Calculated properties

Q: What does DFT (r2SCAN) give for the BiC₂SnY₄(112̄0) surface [#187] (3.6 Å thick film)?
A: The surface energy is 0.93 J/m².

Q: What does hybrid DFT (HSE06) give for the (110) surface of CaPtAl4 [Cmcm] (4.0 Å film) (remark: doubtful: it includes the strain energy of another functional's geometry)?
A: The surface energy is 1.31 J/m².

Task: estimate the DFT (r2SCAN) result for the TaTi₈(110) surface [#139] (6.1 Å thick film).
Answer: surface energy 1.73 J/m²

Q: What does DFT (PBEsol) give for the FeLa₂RuSi₄(010) surface [#38] (10.5 Å thick film)?
A: The surface energy is 1.79 J/m².

Q: What does MACE-MPA-0 (machine-learned potential) give for the Cd₄MnS₄Se(100) surface [#82] (4.6 Å thick film)?
A: The surface energy is 0.50 J/m².

Q: What does DFT (PBEsol) give for the Al₃As₅BIn(112̄0) surface [#160] (5.9 Å thick film)?
A: The surface energy is 0.54 J/m².

Task: estimate the rMS-RPBEl result for the InPtY₂(110) surface [#123] (12.5 Å thick film) (remark: doubtful: it includes the strain energy of another functional's geometry).
Answer: surface energy 0.93 J/m²

Task: estimate the DFT (r2SCAN) result for the As₂La₃P(001) surface [#71] (6.4 Å thick film).
Answer: surface energy 1.28 J/m²

Task: estimate the DFT (PBEsol) result for the AgNiS₂(112̄0) surface [#194] (6.6 Å thick film).
Answer: surface energy 0.64 J/m²

Task: estimate the hybrid DFT (HSE06) result for the AgAu₂(100) surface [#63] (6.1 Å thick film) (remark: doubtful: it includes the strain energy of another functional's geometry).
Answer: surface energy 0.95 J/m²

Q: What does optB86b-vdW give for the (001) surface of RuSeTe [P21/c] (12.3 Å film) (remark: doubtful: it includes the strain energy of another functional's geometry)?
A: The surface energy is 1.02 J/m².

Q: What does DFT (PBEsol) give for the CuTe₂Ti₆(101̄0) surface [#189] (6.1 Å thick film)?
A: The surface energy is 1.45 J/m².